First-principles data

HSE06+D3(BJ) predicts that Cd substituting for In in InSiTe3 (P-31m) (1 in 6) has a calculated widest gap near the Fermi level of 0.852 eV and a calculated gap between filled and empty levels of 0.000 eV. r2SCAN predicts that Ta₂Nb₃Au (Cmmm, orthorhombic) has a density of 13.03 g/cm³, a mean distance to the nearest neighbour of 2.807 Å, a lattice constant a of 4.655 Å, a lattice constant b of 13.49 Å, a lattice constant c of 3.399 Å and a mean distance from Nb to its 8 nearest neighbours of 2.851 Å. HSE06 predicts that Ge₂SnCl₄F₄ (C2/m, monoclinic) (remark: doubtful: it includes the strain energy of another functional's geometry) has an energy of mixing from Ge2SnF8 and Ge2SnCl8 in the C2/m structure of 8.185 meV/atom. LDA gives a neutral N vacancy (next to 2 In and 4 Sc) in YSc₄In₃N₈ (C2/m, monoclinic) (32-atom supercell, elemental reference states) (remark: doubtful: it includes the strain energy of another functional's geometry) a formation energy of 2.91 eV. BEEF-vdW predicts that neutral Sn on the Hg site in Cu₂HgSnS₂Se₂ (C2, monoclinic) (32-atom supercell, elemental reference states) (remark: doubtful: it includes the strain energy of another functional's geometry) has a formation energy of 0.15 eV. optPBE-vdW gives neutral interstitial Cu in ZrCuGa (P-6m2, hexagonal) (36-atom supercell, elemental reference states) (remark: doubtful: it includes the strain energy of another functional's geometry) a formation energy of 0.97 eV. r2SCAN gives the (11-20) Ga₂Al₂NP₃ surface (R3m, rhombohedral) (thickness t = 7.3 Å) a mean distance to the nearest neighbour of 2.143 Å, a distance between the film's outermost nuclei of 6.302 Å and a shortest distance between two atoms of 1.805 Å. r2SCAN predicts that the (010) Sr₆S₅Se surface (C2/m, monoclinic) (thickness t = 12.7 Å) has an electron affinity of 1.63 eV. HSE06 gives the (110) Zr₄Zn₃Al surface (P4/mmm, tetragonal) (thickness t = 6.5 Å) a calculated band gap of 0.00 eV. HSE06 gives a neutral Ti vacancy (site 2 of 2) in Ti₆NbMoC₄ (R3m, rhombohedral) (24-atom supercell, elemental reference states) (remark: doubtful: it includes the strain energy of another functional's geometry) a formation energy of 4.29 eV. PBEsol+D3(BJ) predicts that a neutral As vacancy (site 4 of 5) in In₈P₃As₅ (P3m1, trigonal) (48-atom host supercell) has a calculated gap between filled and empty levels of 0.000 eV. r2SCAN+D3(BJ)-ATM gives neutral As on the In site (site 2 of 3) in In₃Al₃P₂As₄ (P3m1, trigonal) (48-atom supercell, elemental reference states) a formation energy of 1.99 eV. LDA gives CoGaGe (P4/nmm, tetragonal) (remark: doubtful) a bulk modulus of 135 GPa. GFN1-xTB (tight binding) predicts that P incorporated on the C sublattice (next to 4 Ge) in Ge₆Si₅C₃ (Cm, monoclinic) (site fraction 1/6) has a density of states within about 0.4 eV of the Fermi level of 0.149 states/eV per atom. PBEsol gives Mo incorporated on the Ta sublattice (site 1 of 2) in TiTa₂NbC₄ (P4mm, tetragonal) (site fraction 1/8) (remark: doubtful) a substitution energy of 1.40 eV. HSE06 gives La incorporated on the Ca sublattice (next to 3 Ag, 6 P and 3 Zn) in Ca₃Ag₂Zn₂P₄ (P-3m1, trigonal) (site fraction 1/9) a density of states within about 0.4 eV of the Fermi level of 0.132 states/eV per atom. HSE06 gives a neutral Li vacancy in LiBaBi (P4/nmm) (24-atom cell) a calculated widest gap near the Fermi level of 0.669 eV and a calculated gap between filled and empty levels of 0.000 eV. MEAM (force field) predicts that the (100) Co₂Pt surface (Pnma, orthorhombic) (thickness t = 10.3 Å) has a surface energy of 2.25 J/m2. PET-OMat-S (machine-learned potential) predicts that Pt₄Cu₃Al₃ (P3m1, trigonal) has a shear modulus (Hill average) of 28.85 GPa, a Young's modulus (Hill average) of 81.28 GPa, an elastic constant C11 of 193.1 GPa, an elastic constant C12 of 133.9 GPa, an elastic constant C13 of 109.0 GPa and an elastic constant C33 of 247.5 GPa. r2SCAN predicts that the (100) RaAgSF surface (P4/nmm, tetragonal) (thickness t = 4.3 Å) has a surface energy of 0.61 J/m2. optPBE-vdW predicts that Ag incorporated on the Rh sublattice (next to 3 Ir and 9 Rh) in IrRh₄ (R-3m, rhombohedral) (site fraction 1/28) (remark: doubtful: it includes the strain energy of another functional's geometry) has a substitution energy of 1.16 eV. PBEsol+SOC gives CoNiCu₂ (P3m1, trigonal) a density of states within about 0.4 eV of the Fermi level of 0.787 states/eV per atom, a largest spin moment on one atom of 1.645 μB and a largest orbital moment on one atom, in size of 0.072 μB. r2SCAN predicts that FeCo3Si4 (R3) has a density of states within about 0.4 eV of the Fermi level of 0.417 states/eV per atom, a spin polarisation near the Fermi level of -41.62 % and a largest spin moment on one atom of 0.832 μB. OFR2 gives Rh incorporated on the Co sublattice in LaCo₂ (Fd-3m, cubic) (25% Rh-doped) a density of states within about 0.4 eV of the Fermi level of 0.927 states/eV per atom, a spin polarisation near the Fermi level of -37.44 %, a net spin moment of the cell of 2.151 μB and a largest spin moment on one atom of 0.939 μB.